First-principles data

| compound | symmetry | system | method | remark | calculated band gap [eV] | experiment |
|---|---|---|---|---|---|---|
| GaN | - | +1.2% [112̄0] uniaxial strain | DD-r2SCANH | - | 3.46 | unstrained GaN (2H, P63mc): band gap = 3.4 eV |
| HfS2 | R-3m | at 1 GPa | DD-r2SCANH | - | 1.86 | HfS2 (P-3m1) at ambient pressure: band gap = 1.9 eV |
| half-Heusler ZrPdSn | - | ε_biax = +1% in the (111) plane | SCAN0 | - | 1.36 | - |
| tetragonal Ba₃Y₂S₆ | I4/mmm | - | hybrid DFT (HSE06) | - | 2.57 | - |
| trigonal AgPd | P3m1 | - | DFT-PBEsol | - | 0.00 | - |
| CuAu-ordered CuGaS2 | P-4m2 | on the lattice of CuAlS2 | hybrid DFT (HSE06) | - | 1.85 | unstrained CuGaS2 (chalcopyrite, I-42d): band gap = 2.4 eV (direct) |
| trigonal ordered Sn₀.₂₅Ge₀.₁₂₅Si₀.₆₂₅ | P3m1 | - | hybrid DFT (HSE06) | doubtful | 0.23 | - |
| trigonal In₂NAs | P3m1 | - | r2SCAN+SOC | - | 0.00 | - |
| monoclinic HfRuI₂Br₄ | C2/m | - | vdW-DF | doubtful | 1.18 | - |
| tetragonal Li₂BaP₂ | I4/mmm | - | hybrid DFT (HSE06) | - | 0.79 | - |
| monoclinic MgV₂O₆ | C2/m | ε_biax = -2.4% in the (010) plane | hybrid DFT (HSE06) | - | 4.36 | - |
| tetragonal CaLa₂Ga₃ | P4/mmm | +2.4% axial strain along [001] at fixed cross-section | hybrid DFT (HSE06) | - | 0.00 | - |